Calculated properties

When Li interstitial at the B-core 90° Shockley partial dislocation in cubic boron monoarsenide [F$\bar{4}$3m] (Burgers vector 1/6⟨112⟩, line along ⟨110⟩, glide plane (111), core structure: glide set, with the double-period reconstruction, one defect per 13.5 Å of line) is calculated with dielectric-dependent r2SCAN hybrid on r2SCAN geometries (remark: the same calculation in r2SCAN missed its lab check in Si; includes the potential of a charged line, which depends on the cell), the binding energy to the dislocation (positive if they attract, charge +1) is 1.05 eV.
When the reaction SiH2Cl* → SiHCl* + H* (decomposition of an adsorbed fragment; the group's H moves to a surface Si atom that is three or more bonds from its site, and its Si atom bonds to a surface Si atom that is two bonds from its site) at the two atoms of one dimer (Si-SiH2Cl and Si-Cl) on Si(001)-2×1 surface with a single subsurface Ge atom beneath the reactive site, otherwise clean (surface cell area 2.36 nm²) is calculated with RPBE//r2SCAN+rVV10 (remark: r2SCAN+rVV10 missed its lab check on barriers; a bare dimer is flat rather than buckled in some state; a spin crossing wasn't calculated; the reference surface relaxed to a lower form), the activation barrier is 1.07 eV.
We ran HSE06 on r2SCAN geometries on an O atom (bonded to 3 In and 1 Ga; 3.33 Å from the defect) at interstitial H (charge -1; as a hydroxyl; nearest metals Ga at 2.4 Å, In at 2.8 Å, Zn at 2.9 Å, Zn at 3.0 Å and Ga at 3.6 Å) in amorphous In-Ga-Zn oxide (In:Ga:Zn = 3:2:1) (remark: such values missed their lab check; a learned potential made the glass; it may ionize in a larger cell; metals trap two of the electrons, and in HSE06 such forms are almost never as stable as charge +1; includes a lasting rearrangement of the glass) and found that its quadrupole coupling C_Q of ¹⁷O is 3.89 MHz.
We ran transition-state theory on r2SCAN+rVV10 on the reaction Si-N + CH3OH → Si-OCH3 + H-N of one molecule with one Si-N bond in amorphous SiBCN containing 8 atomic percent hydrogen (modeled as Si$_{28}$B$_{24}$N$_{54}$C$_8$H$_{10}$) (one bond chosen as representative, 1.78 Å long, coordination 4 N at the attacked Si and 3 Si at the leaving N, angles to the bond at that N 111° and 122°) (remark: not checked against measurements; the glass is a bond-switching model; other bonds change too; this glass's gap and easiest reactions may be those of defects; may be several orders of magnitude too high; no tunnelling or back reaction) and found that its log10 of the rate constant in s⁻¹ (once the molecule is beside the bond, 25 °C) is -0.2 and its log10 of the rate per bond in s⁻¹ (in equilibrium with the gas at 1 bar, 25 °C) is -34.5.
When a Ga atom (bonded to 4 O; 3.94 Å from the defect) at an O vacancy holding one H (charge +1; as H on metal; the missing O was bonded to 1 Ga and 3 Zn; nearest metals Zn at 1.9 Å, Zn at 1.9 Å, Ga at 2.0 Å, Zn at 2.4 Å and Zn at 3.7 Å) in amorphous gallium zinc oxide with an atomic Ga:Zn ratio of 1:1 is calculated with r2SCAN (remark: such values missed their lab check; a learned potential made the glass), the quadrupole coupling C_Q of ⁷¹Ga is -17.1 MHz and the field-gradient asymmetry η is 0.89.
When an O atom (bonded to 3 In and 1 Ga; 3.49 Å from the defect) at an O vacancy (charge 0; the missing O was bonded to 4 In; nearest metals In at 1.5 Å, In at 2.2 Å, In at 2.2 Å, In at 2.5 Å and In at 3.7 Å) in amorphous indium gallium oxide with an atomic In:Ga ratio of 3:1 is calculated with r2SCAN (remark: such values missed their lab check; a learned potential made the glass; the sign means little, as η is near 1), the quadrupole coupling C_Q of ¹⁷O is 1.67 MHz and the field-gradient asymmetry η is 0.96.
When H2O2 adsorbed on aminated monoclinic HfO2(001), with 3.8 bridging NH2 and 3.8 bridging OH per nm² (coverage 0.95 per nm², intact) is calculated with r2SCAN+rVV10 (remark: the surface is metastable, as it has a lower form), the net Bader charge on the adsorbate is -0.05 e and the vacuum level shift on adsorption is 0.11 eV.
We ran r2SCAN-D4//ωB97X-D3(BJ) on the gas-phase ligand-exchange reaction SiHF$_3$ + SiH$_4$ → SiH$_2$F$_2$ + SiH$_3$F (remark: not checked against measurements) and found that its reaction enthalpy at 298 K is 39.1 kJ/mol.
We ran LAK on r2SCAN geometries on an O atom (bonded to 3 In and 1 Ga at 2.00 to 2.31 Å) in amorphous In-Ga-Zn oxide (In:Ga:Zn = 3:1:1) (defect-free, quenched sample 7) (remark: such values missed their lab check; a learned potential made the glass) and found that its quadrupole coupling C_Q of ¹⁷O is -1.89 MHz.
When a single Pt atom adsorbed at an A-type, square-microfaceted step of Zn(0001) is calculated with RPBE (remark: the same calculation in r2SCAN+rVV10 missed its lab check on metal adatoms; the adatom is metastable, as it's lower once it enters or rearranges the surface), the adsorption energy at the step's foot, from the free atom (negative if bound) is -5.156 eV.
When a surface Zn atom (bonded to 3 O, and to Cl of the adsorbate; 1.3 Å below the adsorbate-free surface's top heavy atom) beside the adsorbed product of the step O-SnCl3* + H2O → O-SnCl2(OH)* + HCl (earlier: SnCl4 binds at O-H and loses Cl as HCl) on hydroxylated wurtzite ZnO(0001) (5.6 bridging OH/nm²) (areal coverage of 0.92 per square nanometer) is calculated with r2SCAN ΔSCF on r2SCAN+rVV10 geometries (remark: its lab check passed, but had no case like this; the slab has an unscreened polarization field; the product may have lower forms), the final-state (screening) part of the Zn 2p3/2 shift (relative to the substrate's own line) is 0.04 eV.
When nitrogen vacancy near the interface of (0001)-oriented GaN with Al$_2$SiO$_5$ (interface 2: N-polar GaN(000$\bar{1}$) against Al$_2$SiO$_5$, site 6.1 Å into GaN with 4 Ga neighbours) is calculated with HSE06 (remark: one site in one model; shallow levels aren't counted), the stable charge with the Fermi level at the VBM of GaN is 3 e and the stable charge with the Fermi level at the CBM of GaN is 1 e.
We ran binary-encounter-Bethe (BEB) theory on G0W0 levels//ωB97X-D3(BJ) on gaseous Mo(NtBu)2Br (name: bromobis(tert-butylimido)molybdenum) (remark: not checked against measurements) and found that its peak total electron-impact ionization cross section is 37.4 Å² and its electron energy at the peak of the ionization cross section is 71 eV.
We ran LAK on r2SCAN geometries on an In atom (bonded to 6 O; 2.63 Å from the defect) at interstitial H (charge -1; as a hydroxyl; nearest metals Zn at 2.4 Å, In at 2.6 Å, In at 2.7 Å, Ga at 2.9 Å and Zn at 2.9 Å) in non-crystalline In–Ga–Zn oxide with [In]:[Ga]:[Zn] = 1:1:2 (remark: such values missed their lab check, which had only other elements; a learned potential made the glass; it may ionize in a larger cell; metals trap two of the electrons, and in HSE06 such forms are almost never as stable as charge +1; includes a lasting rearrangement of the glass; the sign means little, as η is near 1) and found that its quadrupole coupling C_Q of ¹¹⁵In is -253 MHz.
When an O atom (bonded to 1 In, 1 Ga and 1 Zn at 1.87 to 2.06 Å) in non-crystalline In–Ga–Zn oxide with [In]:[Ga]:[Zn] = 2:1:3 (quenched sample no. 4, free of defects) is calculated with r2SCAN with semicore states (remark: such values missed their lab check; a learned potential made the glass), the quadrupole coupling C_Q of ¹⁷O is 6.15 MHz.
When an O atom (of a hydroxyl; neighbours Zn at 2.13 Å (which has 5 O), In at 2.17 Å (6 O), In at 2.27 Å (6 O); H at 0.978 Å; 0.98 Å from the defect) at interstitial H (charge +1; as a hydroxyl; nearest metals Zn at 2.4 Å, In at 2.5 Å, Zn at 2.5 Å, In at 2.9 Å and Zn at 3.1 Å) in amorphous indium zinc oxide with an atomic In:Zn ratio of 2:1 is calculated with HSE06 ΔSCF on r2SCAN geometries (remark: a learned potential made the glass; without the cell's charged background, about 0.2 eV higher per unit of positive charge), the core-level O 1s binding-energy shift (relative to its element's mean in the defect-free film) is 1.28 eV.
We ran HSE06 (partly with r2SCAN force constants) + T-matrix and Boltzmann transport on a C interstitial (C$_{i}$) in zinc-blende boron monophosphide (neutral point defects, number density 1·10²⁰ cm⁻³) (remark: the same calculation in r2SCAN missed its lab check; from a small supercell, whose images affect the defect strongly) and found that its lattice thermal conductivity at 300 K (free paths limited by boundaries to 20 nm) is 26.2 W/(m K), its lattice thermal conductivity at 300 K (free paths limited by boundaries to 100 nm) is 54.4 W/(m K) and its lattice thermal conductivity at 300 K (free paths limited by boundaries to 1000 nm) is 83.0 W/(m K).
We ran HSE06 on a Si–O defect pair (Si$_{La}$–O$_{i}$) in A-type lanthanum sesquioxide (charge +2, spin 1/2, about Cs symmetry, nucleus: O with 1 O at 1.32 Å and 5 La at 2.58 to 3.20 Å, 1.32 Å from the atom with the most spin) and found that its net p spin on the atom (in its PAW sphere) is 0.293 electrons.
When the reaction O(surface) + 2 HCl(g) → 2 Cl(surface) + H2O(g) on originally adsorbate-free amorphous InGaZnO$_4$ following oxygen-to-chlorine exchange (7.7 O removed per nm², 2 Cl added per O removed) (surface unit cell of 1.16 nm²) is calculated with RPBE//r2SCAN+rVV10 (remark: not checked against measurements; a rebuilt layer, which a real surface needn't reach; one patch of a glass that a learned potential made), the mean reaction energy (from 6.0 per nm² up to this coverage) is -0.79 eV.
We ran HSE06-D3(BJ)//r2SCAN+rVV10 on the reaction Sc* + 3 F* + 2 CH3COOH(g) → Sc vacancy + ScF(CH3COO)2(g) + 2 HF(g) at a top Sc atom (originally bonded to 5 F) on ScF$_3$(100) at its fivefold site (surface unit cell of 1.62 nm²) (remark: r2SCAN+rVV10 missed its lab check on which materials etch; includes a rearrangement of the surface; the vacancy's form may be peculiar to r2SCAN+rVV10) and found that its overall reaction energy per atom removed is 5.21 eV.
We ran TASK on an As vacancy with added O near the interface of Al2O3 on cation-terminated In0.5Ga0.5As(001) (2.0 Å into the In0.5Ga0.5As from interface 1, the upper cation-terminated (001) face of In0.5Ga0.5As against Al2O3) (remark: one site in one model; shallow levels aren't counted; includes a wider rearrangement of the stack) and found that its stable charge with the Fermi level at the VBM of In0.5Ga0.5As is 1 e and its stable charge with the Fermi level at the CBM of In0.5Ga0.5As is -1 e.
We ran harmonic transition-state theory on rev-vdW-DF2 on the reaction PF3* → PF2* + F* on Pt(111) (remark: this method missed its lab check on barriers) and found that its log10 of the forward rate constant in s⁻¹ (200 °C) is -1.3, its log10 of the forward rate constant in s⁻¹ (300 °C) is 1.2, its log10 of the forward rate constant in s⁻¹ (400 °C) is 2.9, its log10 of the backward rate constant in s⁻¹ (300 °C, per site at unit coverages) is 9.5 and its log10 of the reaction probability per collision from the gas (300 °C) is -1.0.
When the Rh(CO)$_2$* → Rh(CO)* + CO* step on a mixed Al/Rh-terminated RhAl(110) slab carrying 5.9 co-adsorbed Al(CH$_3$) per nm² (1.01 nm² surface supercell) is calculated with RPBE//rev-vdW-DF2 (remark: this method puts whole depositions too far uphill; the layer rearranges into a higher form than its reference, and a lower one may exist), the reaction energy (each species adsorbed separately) is -0.73 eV.
We ran BEEF-vdW on rescaled rev-vdW-DF2 geometries on S absorbed interstitially just under the Si-terminated NiSi$_2$(111) surface (areal sulfur concentration 2.0 nm⁻², lowest-energy configuration with the atom 2.58–5.16 Å below the surface) (remark: the same calculation in rev-vdW-DF2 missed its lab check on pure metals; a whole plane shifted sideways, so it may depend on the slab's size) and found that its absorption energy (S taken from gaseous H2S minus H2, negative if exothermic) is 3.36 eV and its energy relative to S on the surface is 4.22 eV.
We ran ωB97M-V/SMD//B3LYP-D4 on the intermediate in the aqueous cleavage of the Ge-Ge bond of Ge(GeH3)2(OH)-GeH3 (a cluster model of germanium) by F⁻ with NH4⁺ (3 further explicit waters, etchant at 1 mol/L, its parts already together, direct path with no adduct; at this point: with the bond broken and a new group on the center) and found that its intrinsic atomic orbital charge on the central Ge is 0.92 e, its intrinsic atomic orbital charge on the leaving Ge is -0.38 e and its Ge-F Wiberg bond order (new bond) is 0.51.
When the addition of neutral H$_3$PO$_4$ to [ReO$_3$(OH)(H$_2$O)] yielding [ReO$_3$(H$_2$PO$_4$)(H$_2$O)$_2$] in aqueous medium (ligand, in any protonation state: phosphate) is calculated with PBE0-D3(BJ)/SMD//B3LYP-D4 with no outer waters (remark: not checked against measurements, and ωB97M-V/SMD's mean absolute error on binding constants is 9.3 log units), the log10 of the equilibrium constant at 25 °C is -1.0.
We ran a mean-field microkinetic model on RPBE//rev-vdW-DF2 (worse than guessing on published processes) on thermally activated (plasma-free) ALD of Ni$_2$Al$_3$ on Ni$_2$Al$_3$(10$\bar{1}$1) with Al termination, exposures in the order Ni(PF$_3$)$_4$, Al(CH$_3$)$_3$, H$_2$ (doses: 10 Pa for 2 s then 100 Pa for 10 s then 100 Pa for 10 s, with 5 s purges) (remark: this model missed its lab check; saturation is unsure, as dense layers rebuild the surface; no growth of Ni2Al3, with solid C favoured; that may be false, as this functional puts deposition too far uphill) and found that its net Al growth per cycle (200 °C) is 0.00 atoms/nm² and its net Ni growth per cycle (200 °C) is 0.00 atoms/nm².
When vacancy-mediated Rh diffusion in cubic cobalt disilicide [Fm$\bar{3}$m] (from Rh_Si plus V_Si, ground-state pair has Rh moved to the Co sublattice, rich-limit chemical potentials from the elements or vanishing vacancy formation energy, competing compounds neglected) is calculated with RPBE on r2SCAN geometries (remark: the same calculation in r2SCAN missed its lab check; an upper bound; a lower path may be missing; diffusion in real samples may be far faster), the activation energy of diffusion with equilibrium vacancies (Co-rich) is 2.60 eV and the activation energy of diffusion with equilibrium vacancies (Si-rich) is 3.22 eV.
When Al(N(CH3)2)(hfac) adsorbed on Al/Cu-terminated η2-CuAl(001) (axes b < c < a) (hfac: hexafluoroacetylacetonate) is calculated with r2SCAN+rVV10//rev-vdW-DF2 (remark: the same calculation in rev-vdW-DF2 missed its lab check), the formation energy (against Al(s), CH4(g), NH3(g), H2O(g), HF(g) and H2(g)) is 7.14 eV.
When an ordered monolayer of the amine C12H27N (R-NH2 → RNH2*, R = dodecyl) on adsorbate-free RuO$_2$(110) is calculated with BEEF-vdW on rev-vdW-DF2 geometries (remark: not checked against measurements; r2SCAN+rVV10's magnetism here may be an artefact; a small difference, which magnifies errors; at one density or more, without spin, though the layer may be magnetic), the reaction energy per added molecule (on going from 2.55 to 3.40 per nm², negative if favourable) is -1.4 eV.
When the transition state of the gas-phase silylation TaH3Cp2 + SiH4 → TaH3(SiH3)Cp + CpH (reaction path with 2S+1 = 1) is calculated with ωB97X-D3(BJ), the H-C distance (forming bond) is 1.23 Å and the H-C Mayer bond order (forming bond) is 0.63.
We ran r2SCAN+rVV10 on one H2O molecule in amorphous GeS2 (at one cell's bottleneck, centred 2.97 Å from the nearest atom of the undisturbed glass, closest contact H to S 2.76 Å, at the transition state) (remark: a learned potential made the glass; what the saddle joins is unconfirmed; the top is approximate, as no saddle converged) and found that its Bader charge of the molecule is -0.01 e, its longest bond length in the molecule is 0.968 Å, its largest displacement of an atom of the glass is 0.26 Å and its strain energy of the glass is 0.05 eV.